DFT results

At the PBEsol level, a neutral arsenic-site vacancy (VAs) in monoclinic H2MnAsO5 in No. 15 (36-atom simulation cell, with respect to the elemental phases) (remark: not the ground state) shows a defect formation energy of 6.8 eV.